Calculated properties

We ran r2SCAN+rVV10 on a surface Zr atom (bonded to 6 O, and to F of the adsorbate; 1.6 Å below the adsorbate-free surface's top heavy atom) beside intact adsorbed SF6 on hydroxylated monoclinic ZrO2(-111), with 4.5 bridging OH per nm² (coverage 0.75 per nm²) and found that its distance from Zr to its nearest bonded O neighbour is 1.98 Å, its longest Zr–O bond is 2.32 Å and its Zr(surface)-F(adsorbate) bond distance is 2.68 Å.